DFT results

r2SCAN gives NaHS (sodium bisulfide) in No. 9 a magnetic moment of 0.00 μB/atom.

r2SCAN+rVV10 gives red bronze KMo3O9 in No. 12 a modulus of elasticity in shear of 38 GPa and an E of 94 GPa.

r2SCAN+rVV10 gives Au5 Hg2 P6 in No. 12 a bulk modulus B0 of 90 GPa.

r2SCAN predicts that ScMg3 in Fm-3m has an average volume per atom of 22.4 Å3/atom.

r2SCAN+D4 predicts that Cl5 O1 P1 in No. 160 has a magnetic moment of 0.00 μB/atom.

r2SCAN+rVV10 fit to orders, mean field predicts that ordered CrSBr0.5Cl0.5 in No. 156 (transition: Curie) has a mean-field Curie temperature from energy mapping of 562 K.

r2SCAN predicts that Ba1 P2 Pb1 Rh3 in No. 166 has a magnetic moment of 0.00 μB/atom.

PBE gives As2 Y2 Zr1 in No. 127 a crystallographic density Dx of 6.17 g/cm^3, a crystal binding energy relative to isolated atoms of 5.23 eV per atom and a total DOS at the Fermi energy of 1.08 per eV per atom.

r2SCAN predicts that B1 C1 Cr3 in No. 63 has a crystallographic density Dx of 6.43 g/cm^3 and a total DOS at the Fermi energy of 0.64 per eV per atom.

HSE06 predicts that BaZrB2S6 in R-3 has a computed bandgap energy of 2.63 eV.

r2SCAN+rVV10 gives Br2 La2 N1 in No. 166 a crystallographic density Dx of 5.72 g/cm^3, a crystal binding energy relative to isolated atoms of 5.17 eV per atom and a total DOS at the Fermi energy of 0.38 per eV per atom.

r2SCAN predicts that As3 Co1 Fe2 in No. 36 has a magnetic moment of 0.00 μB/atom.